DFT results

Compound  Symmetry  System  Method  Remark  Surface energy per unit area [J/m^2]
CaCu2Al2  I4/mmm  (100) surface, 8.3 Å film  HISS  doubtful: it includes the strain energy of another functional's geometry  1.05
tetragonal CaTaGe  P4/nmm  (1 0 1) facet, 14.3 Å film  r2SCAN+SOC  doubtful: it includes the strain energy of another functional's geometry  1.73
monoclinic InAl₂N₃  Cc  (0 1 0) facet, 9.7 Å film  DFT-HSE06  -  1.98
tetragonal LaTa₂Ru₃  P4/mmm  (1 1 0) facet, 6.6 Å film  DFT-PBEsol  -  2.12
perovskite CdSnO₃  -  (1 0 0) facet, 5.6 Å film  DFT (LDA)  doubtful: it includes the strain energy of another functional's geometry  1.29
rhombohedral Pt₂AuCu  R3̄m  (101̄0) facet, 8.0 Å film  PET-OMAD-S (machine-learned potential)  -  1.74
SrPt2CuSi2  P-3m1  (10-10) surface, 7.2 Å film  DFT-r2SCAN  -  1.62
Li3NbO4  I4/mmm  (100) surface, 6.1 Å film  optB88-vdW  doubtful: it includes the strain energy of another functional's geometry  0.93
tetragonal Hf₄ZrC₅  I4/mmm  (1 1 0) facet, 9.2 Å film  DFT-r2SCAN  -  1.86
cubic PbS₂  Pa3̄  (1 1 0) facet, 9.7 Å film  DFT-PBEsol  -  0.31
orthorhombic MgLa₂  Cmcm  (1 0 0) facet, 3.8 Å film  DFT-PBEsol  -  0.92
Sc6Se2S3  C2/m  (010) surface, 16.4 Å film  DFT-r2SCAN  -  1.04
hexagonal La₂PdNiSb₂  P6̄m2  (112̄0) facet, 9.0 Å film  DFT-HSE06  doubtful: it includes the strain energy of another functional's geometry  1.05
orthorhombic ZrAuAl₂  Cmcm  (0 0 1) facet, 13.4 Å film  PET-OMat-S (machine-learned potential)  -  1.56
tetragonal Ti₂WB₂  P4/mbm  (1 0 0) facet, 12.0 Å film  DFT-r2SCAN  -  3.52
tetragonal Ag₈Al  I4/mmm  (0 0 1) facet, 8.1 Å film  optB88-vdW  doubtful: it includes the strain energy of another functional's geometry  1.21
tetragonal ZrGaSe  P4/nmm  (1 0 0) facet, 5.5 Å film  DFT-HSE06  doubtful: it includes the strain energy of another functional's geometry  1.44
Bi2CuO4  I4/mmm  (100) surface, 7.8 Å film  r2SCAN+SOC  doubtful: it includes the strain energy of another functional's geometry  0.60
monoclinic CuIn₃  P2₁/m  (1 1 0) facet, 10.6 Å film  DFT-r2SCAN  -  0.53
tetragonal YTi₂Co₃  P4/mmm  (1 1 0) facet, 4.2 Å film  DFT-r2SCAN  -  1.61
cubic LaYRhCu  F4̄3m  (1 1 0) facet, 7.4 Å film  DFT-PBEsol  -  1.04
hexagonal GeC  P6̄m2  (112̄0) facet, 4.8 Å film  DFT-r2SCAN  -  1.93
orthorhombic KLiCu₂Cl₄  I222  (0 0 1) facet, 8.0 Å film  MACE-MPA-0+D3(BJ) (machine-learned potential)  -  0.22
trigonal CrWCN  P3m1  (112̄0) facet, 8.4 Å film  SCAN+rVV10  doubtful: it includes the strain energy of another functional's geometry  3.39